First-principles data

K14In4O13 (P21/c) by DFT (r2SCAN) → conduction-band effective mass 0.44 m0
Hf$_{3}$Zr$_{3}$CoAl$_{2}$ (P-62m, No. 189) by DFT (r2SCAN) → bulk modulus under hydrostatic loading 114 GPa
CaRhP (I41md) by DFT (r2SCAN) → partial DOS of Ca 3d states at E$_{F}$ per eV and Ca atom 0.23, partial DOS of Rh 4d states at E$_{F}$ per eV and Rh atom 0.68, partial DOS of P 3p states at E$_{F}$ per eV and P atom 0.47
ZrPd2Si2 (Cmc21) by hybrid DFT (HSE06) → calculated band gap 0.00 eV
TiRuGe (P-62m, No. 189) by DFT (r2SCAN) (remark: metallic, and in good metals electrons carry most of the heat) → bulk modulus divided by modulus of rigidity 2.42, longitudinal wave speed c$_{L}$ 6.16 km/s, transverse wave speed c$_{T}$ 3.18 km/s, Debye sound velocity v$_{D}$ 3.56 km/s, Debye temperature 430 K, minimum lattice contribution to the thermal conductivity 1.1 W m⁻¹ K⁻¹
Ni$_{4}$Rh$_{4}$Cu (I4/mmm, No. 139) by DFT (r2SCAN) → mean interband ε″ (800–2500 nm) 73
Sr$_{2}$PtGe$_{2}$ (C2/m, No. 12) by DFT (r2SCAN) → enthalpy of formation -0.83 eV per atom
BaBi$_{2}$ (C2/m, No. 12) by r2SCAN+rVV10 → shortest Bi–Bi distance 3.10 Å, Ba–Bi nearest-neighbor distance 3.55 Å
Cs$_{2}$NbTe$_{3}$ (Cmcm, No. 63) by r2SCAN+rVV10 → 5p orbital population per Cs atom (occupied states) 6.0, Cs 5p-band center vs. VBM (occupied states) -9.22 eV, 4d orbital population per Nb atom (occupied states) 4.1, Nb 4d-band center vs. VBM (occupied states) -2.24 eV, 5s orbital population per Te atom (occupied states) 1.8, Te 5s-band center vs. VBM (occupied states) -10.84 eV
C$_{8}$H$_{8}$Cu$_{3}$Na$_{2}$O$_{16}$ (P-1, No. 2) by r2SCAN+U+rVV10 → energy above the convex hull 152 meV/atom, volumetric mass density 2.41 g cm⁻³
SrCr(PO4)2 (P-1) by r2SCAN+U → P–O nearest-neighbor distance 1.50 Å, Cr–O nearest-neighbor distance 1.81 Å, Sr–O nearest-neighbor distance 2.39 Å
Y$_{3}$Mg$_{2}$Ag (P4/mmm, No. 123) by DFT (r2SCAN) → C$_{abs}$/V of a small sphere in water (400–700 nm) 22 μm²/μm³, C$_{abs}$/V of a small sphere in water (700–1350 nm) 7.6 μm²/μm³